Y2PdGe2 [P4/mbm], (100) surface, 13.5 Å film by HSE => work function 3.24 eV
La2PtN2 [I4/mmm], (001) surface, 12.6 Å film by vdW-DF-cx => work function 2.54 eV
Y5InSe4 [I4/m], (100) surface, 9.2 Å film by r²SCAN => work function 2.97 eV
PdRu3Si3Zr2 [Amm2], (110) slab, 7.1 Å film by HSE12 => work function 4.03 eV
CoFe5 [P-3m1], (11-20) slab, 5.9 Å film by GGA-PBEsol => work function 4.98 eV
C2PSnTa4, film, in (11-20) orientation,, about 8 Å thick (on the ordered crystal's own axes), with Ge for the outermost Sn by r²SCAN => work function 4.22 eV
HfPtSr [P4/nmm], (100) slab, 11.7 Å film by r2SCAN+SOC => work function 3.12 eV
Cu2LaSi2Y [P-3m1], (11-20) slab, 4.1 Å film by HSE (remark: doubtful: the cells may differ in a second way, such as a distortion that only some of them made, so their differences needn't come from the stated change) => work function 2.85 eV
AuAg2 [Immm], (100) surface, 10.0 Å film by r²SCAN (remark: doubtful) => work function 4.42 eV
IrPdRu [P3m1], (11-20) slab, 4.1 Å film by DFT-LDA => work function 4.70 eV
BPSi2 [I-42d], (110) slab, 15.8 Å film by DFT-LDA => work function 4.96 eV
CMn6N2 [P-31m], (11-20) slab, 7.1 Å film by HSE (remark: doubtful) => work function 3.24 eV
NiPd2 [I4/mmm], (100) slab, 5.4 Å film by HSEsol (remark: doubtful) => work function 4.78 eV
In3Ti [I4/mmm], (100) slab, 8.3 Å film by HSE => work function 4.30 eV
MnAsS4, sheet by GGA-PBEsol => work function 5.52 eV
AlB2CoMn [Amm2], (010) slab, 8.7 Å film by HSEsol => work function 4.98 eV